Task: estimate the RPBE result for a MnPd5Cd4(0 0 1) slab in No. 10.
Answer: DFT (RPBE) adsorption energy for S* -0.50 eV

Task: estimate the RPBE result for the (11-22) surface of CuSb in P63/mmc.
Answer: DFT (RPBE) adsorption energy for S* -0.17 eV